PBEsol predicts that LiMg3 (space group Fm-3m) (remark: doubtful) has an average nearest-neighbor distance ⟨d<sub>NN</sub>⟩ of 3.023 Å and an average bond length from Li to its 8 closest atoms of 3.023 Å.